DFT results

Task: estimate the DFT-PBEsol result for UPb<sub>2</sub>(100) surface in Cmmm, No. 65 (4.5 Å film).
Answer: total magnetic moment per atom 0.5 μ_B/atom

Task: estimate the PBEsol+DMFT result for an Ag substitutional on Cu (Ag<sub>Cu</sub>) in CuInCrS<sub>4</sub> in Imma, No. 74 (1 in 4).
Answer: largest long-lived d-shell local moment in the paramagnetic state 3.048 μ_B and highest instantaneous on-site magnetic moment of the d electrons 3.293 μ_B

Q: What does AM05 give for a Se substitutional on N (Se<sub>N</sub>) in SiN<sub>2</sub> in Pa-3, No. 205 (1 in 16)?
A: The total spin magnetic moment of the cell is 1 μ_B and the largest local spin magnetic moment μ<sub>spin</sub> is 0.297 μ_B.

Task: estimate the DFT (LDA) result for SrCaPtAu in F-43m, No. 216.
Answer: bulk modulus B<sub>0</sub> 73 GPa

Q: What does DFT-r2SCAN give for Sc<sub>4</sub>Zn(101) surface in I4/mmm, No. 139 (6.4 Å film)?
A: The vacuum work function is 2.9 eV.

Q: What does r2SCAN+SOC give for neutral Au on the Si site (Au<sub>Si</sub>) in RbAu<sub>3</sub>Si in R3, No. 146 (35-atom cell, from the pure elements) (remark: doubtful: it includes the strain energy of another functional's geometry)?
A: The energy of formation is 1.3 eV.

Task: estimate the DFT (LDA) result for BeAg2SnS4 in I-4, tetragonal.
Answer: harmonic average of the effective mass of holes over crystal directions 0.441 m_e

Q: What does HSEsol give for the (010) surface of MnCoGe in Pnma (5.6 Å film)?
A: The vacuum work function is 4.5 eV.

Task: estimate the DFT-PBEsol result for Ti<sub>6</sub>CN<sub>3</sub> in P2<sub>1</sub>/m, No. 11.
Answer: lowest ω<sub>opt</sub>(Γ) (< 0 if imaginary) 152.2 cm-1

Task: estimate the DFT (LDA) result for the (11-20) surface of CsCrTe2 in R-3m (8.3 Å film).
Answer: largest local spin magnetic moment μ<sub>spin</sub> 3.713 μ_B

Task: estimate the TASK result for a neutral Cs monovacancy (V<sub>Cs</sub>) in Cs<sub>2</sub>ZrCl<sub>4</sub>Br<sub>2</sub> in C2/m, No. 12 (36-atom cell).
Answer: theoretical width of the largest electronic gap close to E<sub>F</sub> 4.235 eV and theoretical energy of the lowest unoccupied state relative to the highest occupied state 0.000 eV

Task: estimate the PBE0 result for LaOCl in P4/nmm, No. 129.
Answer: theoretical bandgap 6.4 eV

Q: What does DFT-r2SCAN give for a neutral Y interstitial in YZnGa2 in P4/mmm (32-atom cell)?
A: The maximum atomic displacement in the host lattice is 0.902 Å.

Q: What does RS-DDH give for Cu substituting for Pd in Rb2PdCl4F2 in C2/m (1 in 4)?
A: The theoretical energy of the lowest unoccupied state relative to the highest occupied state is 1.818 eV, the total spin magnetic moment of the cell is 1 μ_B and the largest local spin magnetic moment μ<sub>spin</sub> is 0.686 μ_B.

Q: What does DFT-r2SCAN give for SnPtGe in F-43m?
A: The a is 6.265 Å.

Task: estimate the HISS+SOC result for a neutral S vacancy (site 4 of 5) in Cd4Hg4S5Te3 in Pm (32-atom cell).
Answer: theoretical width of the largest electronic gap close to E<sub>F</sub> 0.641 eV and theoretical energy of the lowest unoccupied state relative to the highest occupied state 0.641 eV

Q: What does DFT-HSE06 give for RbMn<sub>5</sub>S<sub>8</sub> in C2/m, No. 12?
A: The largest local spin magnetic moment μ<sub>spin</sub> is 3.926 μ_B.

Q: What does LAK give for a neutral Te monovacancy (V<sub>Te</sub>) (site 2 of 4) in MgCd<sub>5</sub>S<sub>2</sub>Te<sub>4</sub> in P1, No. 1 (24-atom cell)?
A: The theoretical width of the largest electronic gap close to E<sub>F</sub> is 1.312 eV and the theoretical energy of the lowest unoccupied state relative to the highest occupied state is 1.312 eV.

Task: estimate the rev-vdW-DF2 result for a sheet of SnAsSe3 in P63mc (1 layer).
Answer: formation energy from the elements -0.2 eV/atom

Task: estimate the DFT-r2SCAN result for Pb4S3Se in P21/m (remark: doubtful).
Answer: harmonic average of the effective mass of holes over crystal directions 0.147 m_e

Task: estimate the DFT-r2SCAN result for In<sub>3</sub>Al<sub>2</sub>N<sub>2</sub>P<sub>3</sub>(11-20) surface in R3m, No. 160 (5.7 Å film).
Answer: average nearest-neighbor distance 2.177 Å, extent of the slab's atomic coordinates along the surface normal 4.764 Å and minimum atomic pair distance r<sub>min</sub> 1.789 Å

Q: What does DFT (LDA) give for the (101) surface of PtAl4Ge in P4/mmm (6.9 Å film)?
A: The vacuum work function is 4.1 eV.

Task: estimate the HSE03 result for Fe<sub>2</sub>Pd<sub>8</sub>Sb(100) surface in C2/m, No. 12 (6.7 Å film).
Answer: vacuum work function 4.3 eV

Q: What does DFT-r2SCAN give for a (001)-oriented film of Pd<sub>2</sub>Au<sub>5</sub>Ag<sub>2</sub> (about 8 Å thick (on the ordered crystal's own axes), with Cu for the outermost Au) (remark: doubtful)?
A: The density of electronic states g(E) within roughly 0.2 eV on either side of the Fermi level is 0.251 states/eV per atom.

Q: What does DFT-r2SCAN give for the (11-20) surface of Cd2Hg2SSe3 in P3m1 (4.3 Å film)?
A: The electron affinity (EA) is 3.9 eV.

Q: What does DFT-PBEsol give for Mg<sub>2</sub>ZnSi(010) surface in Amm2, No. 38 (5.8 Å film)?
A: The vacuum work function is 4.1 eV.

Q: What does SCAN+rVV10 give for a neutral Ir monovacancy (V<sub>Ir</sub>) (site 2 of 3) in La<sub>2</sub>TiIr<sub>4</sub>Ge<sub>3</sub> in P-4m2, No. 115 (30-atom cell, from the pure elements) (remark: doubtful: it includes the strain energy of another functional's geometry)?
A: The energy of formation is 1.9 eV.

Q: What does DFT-PBEsol give for CrMnRuSb(110) surface in F-43m, No. 216 (4.3 Å film) (remark: doubtful: the cells may be in different spin or electronic states, so their differences needn't come from the stated change)?
A: The spin polarization around the Fermi energy is 23.23 %.

Task: estimate the DFT-r2SCAN result for a (0001)-oriented film of CaAu<sub>3</sub>Zn<sub>3</sub> (about 10 Å thick (on the ordered crystal's own axes), with La for the outermost Ca) (remark: doubtful).
Answer: density of electronic states g(E) within roughly 0.2 eV on either side of the Fermi level 0.326 states/eV per atom

Q: What does DFT-r2SCAN give for a neutral C monovacancy (V<sub>C</sub>) in LiScC<sub>2</sub>O<sub>6</sub> in R-3, No. 148 (30-atom cell)?
A: The theoretical width of the largest electronic gap close to E<sub>F</sub> is 2.570 eV and the theoretical energy of the lowest unoccupied state relative to the highest occupied state is 1.086 eV.

Task: estimate the r2SCAN+rVV10 result for an As substitutional on Bi (As<sub>Bi</sub>) (site 2 of 3) in BaSrMg<sub>2</sub>Bi<sub>4</sub> in I4mm, No. 107 (1 in 20).
Answer: energy of substitution -0.6 eV

Q: What does TM give for Hf<sub>4</sub>Zr<sub>2</sub>CN<sub>5</sub> in C2/m, No. 12?
A: The density of electronic states g(E) within roughly 0.4 eV on either side of the Fermi level is 0.289 states/eV per atom.